## In-Ga-O in the amorphous phase (In:Ga at. ratio 1:5), Ga atom (bonded to 5 O; 3.25 Å from the defect) at interstitial H (charge -1; as H on metal; nearest metals Ga at 1.6 Å, In at 2.3 Å, Ga at 3.0 Å, In at 3.1 Å and Ga at 3.2 Å)
HSE06 on r2SCAN geometries results
remark: such values missed their lab check; a learned potential made the glass; usually not the lowest form at this charge; the sign means little, as η is near 1
nuclear quadrupole coupling constant C_Q of ⁷¹Ga: -8.2 MHz

## amorphous Ga-Zn oxide (Ga:Zn = 5:1), Ga atom (bonded to 5 O; to 4 O without the defect; 3.84 Å from the defect) at an O vacancy (charge +2; the missing O was bonded to 3 Ga; nearest metals Ga at 1.8 Å, Ga at 1.9 Å, Ga at 2.6 Å, Ga at 3.2 Å and Ga at 3.3 Å)
LAK on r2SCAN geometries results
remark: such values missed their lab check; a learned potential made the glass; includes a lasting rearrangement of the glass
nuclear quadrupole coupling constant C_Q of ⁷¹Ga: 28.2 MHz

## Ga<sub>2</sub>O<sub>3</sub> in the amorphous phase, Ga atom (bonded to 5 O; 3.79 Å from the defect) at interstitial H (charge -1; as H on metal; nearest metals Ga at 1.6 Å, Ga at 2.8 Å, Ga at 2.9 Å, Ga at 3.0 Å and Ga at 3.2 Å)
HSE06 on r2SCAN geometries results
remark: such values missed their lab check; a learned potential made the glass; usually not the lowest form at this charge
nuclear quadrupole coupling constant C_Q of ⁷¹Ga: -13.6 MHz

## non-crystalline In–Ga–Zn oxide with [In]:[Ga]:[Zn] = 1:4:1, Ga atom (bonded to 5 O; 3.76 Å from the defect) at an O vacancy (charge +2; the missing O was bonded to 2 Ga and 1 Zn; nearest metals Ga at 2.0 Å, Ga at 2.3 Å, Ga at 2.6 Å, Zn at 2.7 Å and In at 3.4 Å)
DFT-r2SCAN results
remark: such values missed their lab check; a learned potential made the glass; includes a lasting rearrangement of the glass
nuclear quadrupole coupling constant C_Q of ⁷¹Ga: 9.8 MHz
asymmetry parameter η of the electric field gradient tensor: 0.79